{"formula": "AlN", "sg": "P6_3/mmc, No. 194", "case": "external pressure of 3 GPa", "xc": "r2SCAN+rVV10", "calculated band gap [eV]": 2.3, "lab value": "AlN (hexagonal, P63mc) at ambient pressure: band gap = 6.0 eV"}
{"formula": "Sr2TiNbO6", "sg": "I4/m, No. 87", "case": "+1.5% (001) biaxial strain", "xc": "PBEsol", "volume [Å³ per atom]": 13}
{"formula": "TaAsI", "sg": "P3m1, No. 156", "xc": "rev-vdW-DF2", "calculated band gap [eV]": 0.0}
{"formula": "GeSb2Te4", "case": "2D sheet", "xc": "PBEsol", "remark": "doubtful", "ionization potential [eV]": 4.7}